DFT results

Formula & Symmetry & Functional & Remark & E$_{form}$ [eV per atom] \\
\hline
cubic Cs$_2$SrCaI$_6$ & Fm$\bar{3}$m, No. 225 & BEEF-vdW & - & -1.87 \\
hexagonal BaMg$_3$Se$_4$ & P6$_3$/mmc, No. 194 & BEEF-vdW & - & -1.39 \\
rhombohedral InGaNSb & R3m, No. 160 & HSE & - & 0.14 \\
rhombohedral MnRhF$_6$ & R$\bar{3}$, No. 148 & GGA-PBEsol & not the ground state & -1.92 \\
cubic HfFeIrGa & F$\bar{4}$3m, No. 216 & MACE-MPA-0 (machine-learned potential) & - & -0.55 \\
orthorhombic Ga$_2$AlNSb$_2$ & Imm2, No. 44 & r²SCAN & - & -0.20 \\
orthorhombic TiNiB & Cmcm, No. 63 & BEEF-vdW & doubtful: it includes the strain energy of another functional's geometry & -0.68 \\
rhombohedral MgCd$_2$Hg$_2$Te$_5$ & R3m, No. 160 & r2SCAN+SOC & - & -0.52 \\
La2RuAg & P21/m & AM05 & doubtful: it includes the strain energy of another functional's geometry & -0.20 \\
tetragonal Cu$_2$NiIn & P4/mmm, No. 123 & r²SCAN & - & -0.02 \\
trigonal InGa$_5$P$_3$Bi$_3$ & P3m1, No. 156 & WC & doubtful: it includes the strain energy of another functional's geometry & -0.01 \\
tetragonal NaMg$_2$AlS$_4$ & I$\bar{4}$2m, No. 121 & r2SCAN+D3(BJ) & - & -1.58 \\